With LAK on r2SCAN geometries, we obtain for an O atom (bonded to 3 Ga at 1.86 to 1.90 Å) (the highest in coupling of 3 such) in amorphous GaZnO_x (Ga/Zn = 5/1) (pristine structure from quench run 2) (remark: such values missed their lab check; a learned potential made the glass) a ¹⁷O quadrupolar coupling constant C_Q of 5.12 MHz.
With r2SCAN, we obtain for an O atom (bonded to 1 In and 2 Ga; to 2 In and 2 Ga without the defect; 3.89 Å from the defect) at an O vacancy holding one H (charge +1; as H on metal; the missing O was bonded to 1 In, 1 Ga and 2 Zn; nearest metals Ga at 1.9 Å, Zn at 2.4 Å, Zn at 2.5 Å, In at 2.8 Å and Ga at 3.3 Å) in a-InGaZnO$_4$ (cooling rate 270 K/ps) (remark: such values missed their lab check; a learned potential made the glass) a ¹⁷O quadrupolar coupling constant C_Q of 4.64 MHz and an electric-field-gradient (EFG) asymmetry η of 0.23.
With HSE06 on r2SCAN geometries, we obtain for an O atom (bonded to 3 In and 1 Zn; 1.63 Å from the defect) at interstitial H (charge +1; as a hydroxyl; nearest metals In at 2.4 Å, In at 2.8 Å, Zn at 2.8 Å, In at 2.8 Å and In at 2.9 Å) in In-Ga-Zn oxide (amorphous, 3:1:1 metal atomic ratio) (remark: such values missed their lab check; a learned potential made the glass; the sign means little, as η is near 1) a ¹⁷O quadrupolar coupling constant C_Q of -3.31 MHz.
With HSE06 on r2SCAN geometries, we obtain for an O atom (bonded to 2 In, 1 Ga and 1 Zn at 1.94 to 2.35 Å) in In-Ga-Zn oxide (amorphous, 2:1:1 metal atomic ratio) (pristine structure from quench run 5) (remark: such values missed their lab check; a learned potential made the glass) a ¹⁷O quadrupolar coupling constant C_Q of -4.06 MHz.
With LAK on r2SCAN geometries, we obtain for an O atom (bonded to 2 Ga and 1 Zn; 2.62 Å from the defect) at interstitial H (charge -1; as a hydroxyl; nearest metals Zn at 2.4 Å, Ga at 2.4 Å, Zn at 2.4 Å, Zn at 2.7 Å and Zn at 2.7 Å) in amorphous Ga-Zn oxide (Ga:Zn = 1:2) (remark: such values missed their lab check; a learned potential made the glass; metals trap two of the electrons, and in HSE06 such forms are almost never as stable as charge +1) a ¹⁷O quadrupolar coupling constant C_Q of 5.39 MHz.
With HSE06 on r2SCAN geometries, we obtain for an O atom (bonded to 2 In and 1 Ga at 1.77 to 2.17 Å) in amorphous InGaO_x (In/Ga = 1/1) (pristine structure from quench run 4) (remark: such values missed their lab check; a learned potential made the glass) a ¹⁷O quadrupolar coupling constant C_Q of 4.93 MHz.
With LAK on r2SCAN geometries, we obtain for an O atom (bonded to 2 In and 1 Zn; to 3 In without the defect; 3.84 Å from the defect) at interstitial H (charge +1; as a hydroxyl; nearest metals Zn at 2.3 Å, Zn at 2.4 Å, In at 2.6 Å, In at 2.6 Å and In at 2.8 Å) in In-Ga-Zn oxide (amorphous, 3:1:2 metal atomic ratio) (remark: such values missed their lab check; a learned potential made the glass) a ¹⁷O quadrupolar coupling constant C_Q of 4.08 MHz.
Calculations on an O atom (bonded to 1 In, 1 Ga and 2 Zn; 3.84 Å from the defect) at interstitial H (charge -1; as a hydroxyl; nearest metals Zn at 2.4 Å, Ga at 2.5 Å, Zn at 3.0 Å, In at 3.2 Å and Ga at 3.3 Å) in amorphous In-Ga-Zn oxide (In:Ga:Zn = 4:2:3) with HSE06 on r2SCAN geometries (remark: such values missed their lab check; a learned potential made the glass; it may ionize in a larger cell; metals trap two of the electrons, and in HSE06 such forms are almost never as stable as charge +1; includes a lasting rearrangement of the glass) yield a ¹⁷O quadrupolar coupling constant C_Q of 1.84 MHz.
Calculations on an O atom (bonded to 4 In; 3.27 Å from the defect) at an O vacancy holding two H (charge 0; as two H on metals; the missing O was bonded to 3 In; nearest metals In at 1.9 Å, In at 2.1 Å, In at 2.1 Å, In at 3.7 Å and In at 3.7 Å) in amorphous InGaO_x (In/Ga = 3/1) with LAK on r2SCAN geometries (remark: such values missed their lab check; a learned potential made the glass) yield a ¹⁷O quadrupolar coupling constant C_Q of -0.84 MHz.
With r2SCAN with semicore states, we obtain for an O atom (bonded to 2 In, 1 Ga and 1 Zn at 1.86 to 2.47 Å) in In-Ga-Zn oxide (amorphous, 4:1:1 metal atomic ratio) (pristine structure from quench run 3) (remark: such values missed their lab check; a learned potential made the glass) a ¹⁷O quadrupolar coupling constant C_Q of 2.31 MHz.
Calculations on an O atom (of a hydroxyl; neighbours Zn at 2.03 Å (which has 4 O), Zn at 2.04 Å (4 O), Zn at 2.09 Å (4 O); H at 1.003 Å; 1.0 Å from the defect) at interstitial H (charge +1; as a hydroxyl; nearest metals Zn at 2.3 Å, Zn at 2.4 Å, Zn at 2.4 Å, Zn at 2.6 Å and Zn at 2.6 Å) in amorphous InZnO_x (In/Zn = 1/3) with r2SCAN (remark: such values missed their lab check; a learned potential made the glass) yield a ¹⁷O quadrupolar coupling constant C_Q of -3.80 MHz and an electric-field-gradient (EFG) asymmetry η of 0.42.
With r2SCAN, we obtain for an O atom (bonded to 4 In; 3.79 Å from the defect) (the lower in coupling of 2 such) at an O vacancy holding two H (charge 0; as two H on metals; the missing O was bonded to 4 In; nearest metals In at 2.0 Å, In at 2.2 Å, In at 2.3 Å, In at 2.6 Å and In at 3.7 Å) in amorphous In2O3 (remark: such values missed their lab check; a learned potential made the glass) a ¹⁷O quadrupolar coupling constant C_Q of -2.16 MHz and an electric-field-gradient (EFG) asymmetry η of 0.64.
Calculations on an O atom (bonded to 4 Zn at 1.93 to 2.11 Å) in In-Ga-Zn oxide (amorphous, 1:1:2 metal atomic ratio) (pristine structure from quench run 1) with r2SCAN with semicore states (remark: such values missed their lab check; a learned potential made the glass) yield a ¹⁷O quadrupolar coupling constant C_Q of 2.09 MHz.
Calculations on an O atom (bonded to 1 Ga and 3 Zn; 2.49 Å from the defect) at an O vacancy holding two H (charge +2; as one H on metal and a hydroxyl; the missing O was bonded to 4 Zn; nearest metals Zn at 2.0 Å, Zn at 2.3 Å, Zn at 2.3 Å, Zn at 2.3 Å and Zn at 3.5 Å) in amorphous In-Ga-Zn oxide (In:Ga:Zn = 1:1:4) with HSE06 on r2SCAN geometries (remark: such values missed their lab check; a learned potential made the glass) yield a ¹⁷O quadrupolar coupling constant C_Q of 2.95 MHz.
Calculations on an O atom (bonded to 2 Ga and 1 Zn at 1.82 to 2.01 Å) in In-Ga-Zn oxide (amorphous, 5:1:3 metal atomic ratio) (pristine structure from quench run 3) with r2SCAN with semicore states (remark: such values missed their lab check; a learned potential made the glass) yield a ¹⁷O quadrupolar coupling constant C_Q of 4.43 MHz.
Calculations on an O atom (of a hydroxyl; neighbours Zn at 2.14 Å (which has 4 O), In at 2.19 Å (5 O), In at 2.23 Å (6 O); H at 1.022 Å; 1.02 Å from the defect) at interstitial H (charge -1; as a hydroxyl; nearest metals Zn at 2.5 Å, In at 2.6 Å, In at 2.7 Å, Zn at 2.8 Å and In at 2.8 Å) in amorphous InZnO_x (In/Zn = 1/1) with HSE06 on r2SCAN geometries (remark: such values missed their lab check; a learned potential made the glass; it may ionize in a larger cell; metals trap two of the electrons, and in HSE06 such forms are almost never as stable as charge +1; includes a lasting rearrangement of the glass) yield a ¹⁷O quadrupolar coupling constant C_Q of -2.64 MHz and an electric-field-gradient (EFG) asymmetry η of 0.89.
With r2SCAN, we obtain for an O atom (bonded to 3 Ga at 1.80 to 1.89 Å) in amorphous-phase Ga$_2$O$_3$ (pristine structure from quench run 2) (remark: such values missed their lab check; a learned potential made the glass) a ¹⁷O quadrupolar coupling constant C_Q of 4.28 MHz and an electric-field-gradient (EFG) asymmetry η of 0.47.
Calculations on an O atom (bonded to 1 In, 2 Ga and 1 Zn; 2.84 Å from the defect) at interstitial H (charge -1; as H on metal; nearest metals Zn at 1.8 Å, In at 1.9 Å, Zn at 2.8 Å, Ga at 3.0 Å and Zn at 3.2 Å) in In-Ga-Zn oxide (amorphous, 1:2:1 metal atomic ratio) with r2SCAN (remark: such values missed their lab check; a learned potential made the glass; usually not the lowest form at this charge; includes a lasting rearrangement of the glass; the sign means little, as η is near 1) yield a ¹⁷O quadrupolar coupling constant C_Q of -2.19 MHz and an electric-field-gradient (EFG) asymmetry η of 0.90.
With r2SCAN, we obtain for an O atom (bonded to 3 In; 2.63 Å from the defect) at interstitial H (charge -1; as H on metal; nearest metals In at 1.9 Å, In at 1.9 Å, In at 2.4 Å, Zn at 2.7 Å and In at 3.0 Å) in In-Ga-Zn oxide (amorphous, 10:1:1 metal atomic ratio) (remark: such values missed their lab check; a learned potential made the glass; usually not the lowest form at this charge) a ¹⁷O quadrupolar coupling constant C_Q of 4.51 MHz and an electric-field-gradient (EFG) asymmetry η of 0.49.
With r2SCAN with semicore states, we obtain for an O atom (bonded to 2 Ga and 1 Zn at 1.87 to 1.94 Å) in amorphous In-Ga-Zn oxide (In:Ga:Zn = 1:3:2) (defect-free, quenched sample 2) (remark: such values missed their lab check; a learned potential made the glass) a ¹⁷O quadrupolar coupling constant C_Q of 5.37 MHz.
Calculations on an O atom (bonded to 3 Ga; 2.94 Å from the defect) at an O vacancy holding one H (charge +1; as H on metal; the missing O was bonded to 3 Ga; nearest metals Ga at 1.8 Å, Ga at 2.0 Å, Ga at 2.2 Å, Ga at 3.1 Å and Zn at 3.1 Å) in In-Ga-Zn oxide (amorphous, 1:4:1 metal atomic ratio) with HSE06 on r2SCAN geometries (remark: such values missed their lab check; a learned potential made the glass) yield a ¹⁷O quadrupolar coupling constant C_Q of 5.25 MHz.
With r2SCAN, we obtain for an O atom (bonded to 1 Ga and 3 Zn; 1.57 Å from the defect) at an O vacancy (charge +2; the missing O was bonded to 1 Ga and 3 Zn; nearest metals Zn at 2.1 Å, Ga at 2.3 Å, Zn at 2.5 Å, Zn at 2.6 Å and Zn at 3.1 Å) in In-Ga-Zn oxide (amorphous, 1:3:6 metal atomic ratio) (remark: such values missed their lab check; a learned potential made the glass; includes a lasting rearrangement of the glass) a ¹⁷O quadrupolar coupling constant C_Q of 2.93 MHz and an electric-field-gradient (EFG) asymmetry η of 0.17.
With LAK on r2SCAN geometries, we obtain for an O atom (bonded to 2 Ga and 1 Zn; 3.76 Å from the defect) at interstitial H (charge +1; as a hydroxyl; nearest metals Ga at 2.3 Å, Zn at 2.5 Å, Zn at 2.9 Å, In at 3.0 Å and In at 3.1 Å) in In-Ga-Zn oxide (amorphous, 2:2:1 metal atomic ratio) (remark: such values missed their lab check; a learned potential made the glass) a ¹⁷O quadrupolar coupling constant C_Q of 4.70 MHz.
Calculations on an O atom (bonded to 3 In and 1 Ga; 2.69 Å from the defect) at interstitial H (charge -1; as a hydroxyl; nearest metals In at 2.4 Å, In at 2.6 Å, In at 2.7 Å, In at 2.8 Å and Ga at 3.1 Å) in amorphous InGaO_x (In/Ga = 2/1) with HSE06 on r2SCAN geometries (remark: such values missed their lab check; a learned potential made the glass; metals trap two of the electrons, and in HSE06 such forms are almost never as stable as charge +1; the sign means little, as η is near 1) yield a ¹⁷O quadrupolar coupling constant C_Q of -1.12 MHz.
With HSE06 on r2SCAN geometries, we obtain for an O atom (bonded to 2 In and 1 Ga at 1.81 to 2.23 Å) in amorphous In-Ga-Zn oxide (In:Ga:Zn = 5:1:6) (defect-free, quenched sample 2) (remark: such values missed their lab check; a learned potential made the glass) a ¹⁷O quadrupolar coupling constant C_Q of 4.77 MHz.
With HSE06 on r2SCAN geometries, we obtain for an O atom (bonded to 2 In and 1 Ga; 3.81 Å from the defect) at an O vacancy holding one H (charge -1; as H on metal; the missing O was bonded to 2 In, 1 Ga and 1 Zn; nearest metals Ga at 2.1 Å, In at 2.1 Å, Zn at 2.4 Å, In at 2.5 Å and In at 3.6 Å) in In-Ga-Zn oxide (amorphous, 3:2:1 metal atomic ratio) (remark: such values missed their lab check; a learned potential made the glass; metals trap two of the electrons, and in HSE06 such forms are almost never as stable as charge +1; includes a lasting rearrangement of the glass) a ¹⁷O quadrupolar coupling constant C_Q of 5.82 MHz.
Calculations on an O atom (bonded to 2 In and 1 Ga at 1.86 to 2.08 Å) in In-Ga-Zn oxide (amorphous, 2:1:2 metal atomic ratio) (pristine structure from quench run 2) with HSE06 on r2SCAN geometries (remark: such values missed their lab check; a learned potential made the glass) yield a ¹⁷O quadrupolar coupling constant C_Q of 6.26 MHz.
Calculations on an O atom (bonded to 3 In and 1 Zn; to 2 In and 2 Zn without the defect; 3.05 Å from the defect) at interstitial H (charge +1; as a hydroxyl; nearest metals Zn at 2.5 Å, In at 2.7 Å, In at 2.7 Å, In at 2.7 Å and Zn at 2.9 Å) in amorphous In-Ga-Zn oxide (In:Ga:Zn = 2:1:3) with r2SCAN (remark: such values missed their lab check; a learned potential made the glass; includes a lasting rearrangement of the glass) yield a ¹⁷O quadrupolar coupling constant C_Q of 1.98 MHz and an electric-field-gradient (EFG) asymmetry η of 0.20.